crystal	space group	theory	remark	mixing energy relative to Ni2O3 and Co2O3 in the R-3c structure [meV atom⁻¹]
CoNiO3	R3c, no. 161	PBEsol	doubtful: it includes the strain energy of another functional's geometry	-0.243